Fe4Al3Si (I4/mmm) was studied in DFT (r2SCAN), where its width of the hyperbolic energy window equals 0.00 eV, its chroma C* equals 7, its lightness in CIE L*a*b* colour space equals 74, its a* value equals 1, its b* value equals 7 and its smallest principal plasma frequency ħω_p equals 3.96 eV.
The (10-10) facet of trigonal BiGaTeO6 (No. 149) was studied in DFT-PBEsol, where its γ_surf equals 0.87 J/m2.
Within Boltzmann equation in PET-OMat, on a structure that the potential relaxed and DFT didn't, monoclinic FeVO4 (No. 12) (temperature: 300) is found to have a κC/(κP + κC) at 300 K (phonon BTE, ML potential) of 12.17 %, a fraction of the scattering of heat-carrying phonons arising from four-phonon (4ph) processes at 300 K in a Boltzmann transport calculation with a machine learning interatomic potential (MLIP) of 8.7 %, a MLIP-BTE mean free path Λ50 at 50% thermal conductivity accumulation at 300 K of 35.7 nm, an a-axis lattice thermal conductivity at 300 K (BTE, machine-learned potential) of 4.34 W/m·K, a lattice thermal conductivity κb at 300 K from BTE calculations with an ML potential of 3.93 W/m·K and a c-axis phonon thermal conductivity κph at T = 300 K (Boltzmann transport equation, MLFF) of 4.94 W/m·K.
orthorhombic MgNiSiO4 (No. 62) was studied in r²SCAN+U, with HSE06's ε∞, where its static εr equals 7.0. Experimentally, MgNiSiO4 (Pnma) has a static permittivity of 6.61 (olivine, ceramic, microwave frequency, 91.1% dense, Hakki-Coleman resonator).
Within DFT (r2SCAN), orthorhombic Pt2NiGe (No. 69) is found to have a volume per atom of 13.9 Å³/atom.
Within r²SCAN+rVV10, K4Ti2(O2)2F8·H2O (C2/c) is found to have a volumetric mass density of 2.73 g/cm3, a formation energy ΔEcp relative to the most competing phases of 86 meV atom⁻¹ and an E_coh per atom of 4.57 eV atom⁻¹.
Within hybrid DFT (HSE06), orthorhombic LiLa4GaO8 (No. 65) is found to have a volume per atom of 13.1 Å³/atom.
Within DD-r²SCANH with spin-orbit coupling, triclinic K2SnS3 (No. 2) is found to have a DD-r²SCANH Eg(min. direct) − Eg(fundamental) of 0.00 eV.
Within a photodiode's simulation (drift-diffusion, with HSE06's gap and AMSET on r²SCAN's bands), rhombohedral Ba3ZnO4 (No. 167) is found to have a bandwidth × quantum efficiency of 0.00 GHz and a QE at 355 nm of 0.00 %.
orthorhombic MgMnTiO4 (No. 74) was studied in DFT (r2SCAN), where its maximum on-site magnetic moment equals 4.02 μ_B, its magnetisation μ0M equals 0.00 T and its E(lowest non-FM order) − E(FM) equals -52 meV per magnetic atom.
Within DFT (r2SCAN), the (11-2) surface of ScHf6N (C2/c) is found to have a γ_surf of 2.12 J/m2.
Within r²SCAN+D4, monoclinic AsSeS (No. 14) is found to have a heat of formation of -0.10 eV atom⁻¹.
Sc2Mg2Ag (I4/mmm) was studied in revTPSS, where its heat of formation equals -0.11 eV atom⁻¹.
Within r²SCAN+rVV10, BaBi2 (P21/m) is found to have a volumetric mass density of 8.22 g/cm3, a formation energy ΔEcp relative to the most competing phases of -19 meV atom⁻¹, an E_coh per atom of 3.26 eV atom⁻¹ and a total DOS at the Fermi energy of 0.12 per eV per atom.
Within HSEsol, tetragonal BaBi2Ta2O9 (No. 139) is found to have a calculated minimum direct band gap of 3.92 eV, a volumetric mass density of 9.46 g/cm3 and a formation energy ΔEcp relative to the most competing phases of 20 meV atom⁻¹.
Within DFT (r2SCAN), Co6AlGe (P4/mmm) is found to have a net magnetization of 1.15 μ_B/atom.